DFT results

| Crystal | System | Theory | Remark | (-1/-2) charge transition level above the a-In₂O₃ VBM [eV] |
|---|---|---|---|---|
| O vacancy next to 2 substitutional N on 2 neighboring O sites, near the interface of amorphous HfO₂ on amorphous In₂O₃ | at a depth of 0.6 Å in amorphous In₂O₃ from interface 1 | r2SCAN meta-GGA | one site in one model; one charge is only metastable; the glass itself may hold the carrier; the same calculation in HSE06 missed its lab check | 1.96 |